Computed values

Fe1 Mg6 O8 V1 in #123, point defect Vac$_{O}^{×}$ (next to 1 Fe, 4 Mg and 1 V), 32 atoms per supercell, pure elements as reference by PBEsol → E$_{f}$ 5.59 eV
I6 Mn1 Sb1 Tl1 in #149 by PBEsol → V/N 40.2 A^3/atom
monoclinic Ga$_{2}$O$_{3}$, point defect Rh$_{Ga}$ (6-fold site), substituted fraction x = 1/12 by r²SCAN+SOC → substitutional energy 3.04 eV
Ge1 K1 La1 Se4 in #4, point defect V$_{Se}^{×}$ (site 1 of 4), 28 atoms per supercell, pure elements as reference by r2SCAN → E$_{f}$ 1.79 eV